Simulation summary

* H interstitial near the amorphous Al2O3/amorphous In3GaZn2O8 interface, 0.5 Å from interface 2 in a-Al2O3, bonded to 1 O for q = +1 and to 1 In + 1 Zn for q = -1: HSE06 (remark: one site in one model; a metastable level; this method missed its lab check) transition level above valence band of amorphous In3GaZn2O8 (0/-1) 1.13 eV, transition level below conduction band of amorphous In3GaZn2O8 (0/-1) 1.13 eV, transition level above valence band of amorphous Al2O3 (0/-1) 1.62 eV, transition level below conduction band of amorphous Al2O3 (0/-1) 3.82 eV
* O vacancy with 2 of its neighboring O swapped for 2 N, near the a-HfO2/a-In3GaZn2O8 interface, in the amorphous In3GaZn2O8, 0.5 Å away from interface 1: HSE06 (remark: one site in one model; a metastable level; the glass itself may hold the carrier; this method missed its lab check) transition level above valence band of amorphous In3GaZn2O8 (+1/0) 1.46 eV, transition level above valence band of amorphous In3GaZn2O8 (-1/-2) 2.14 eV